First-principles data

rev-vdW-DF2 run on ordered GaSe0.5S0.5 (R3m), nanosheet, 2 layers finished: hole mass (harmonic mean over directions) = 2.893 m_e
optB88-vdW run on Zn2SrF6 (P-31m) (remark: doubtful) finished: hole mass (harmonic mean over directions) = 4.740 m_e
WC run on silver zinc phosphate (I-4) (remark: doubtful) finished: hole mass (harmonic mean over directions) = 3.944 m_e
r2SCAN run on AlHg2KS4 (I222) finished: hole mass (harmonic mean over directions) = 1.401 m_e
rev-vdW-DF2 run on stibnite (diantimony trisulfide), nanosheet, 2 layers finished: hole mass (harmonic mean over directions) = 0.799 m_e
LDA run on Tl2O (R-3m), sheet, 1 layer finished: hole mass (harmonic mean over directions) = 0.211 m_e
PBEsol run on ZnHfO3 (R3c) finished: hole mass (harmonic mean over directions) = 2.681 m_e
PBEsol run on AlGa2As3 (C2) finished: hole mass (harmonic mean over directions) = 0.126 m_e, shear modulus (Hill average) = 41.84 GPa, Young's modulus (Hill average) = 104.8 GPa, Poisson's ratio (Hill average) = 0.252, Vickers hardness (empirical estimate) = 6.318 GPa
SCAN+rVV10 run on MgKSbCl6 (P312) (remark: doubtful) finished: hole mass (harmonic mean over directions) = 9.256 m_e
r2SCAN run on SrCa4S5 (C2/m) finished: hole mass (harmonic mean over directions) = 0.533 m_e
HSE06 run on Cu2GeSeS2 (Cc) finished: hole mass (harmonic mean over directions) = 0.332 m_e, energy of mixing from Cu2GeSe3 and Cu2GeS3 in the Cc structure = 12.17 meV/atom
r²SCAN+D3(BJ) run on PtTeSe4 (P-1), sheet, 3 layers finished: hole mass (harmonic mean over directions) = 0.477 m_e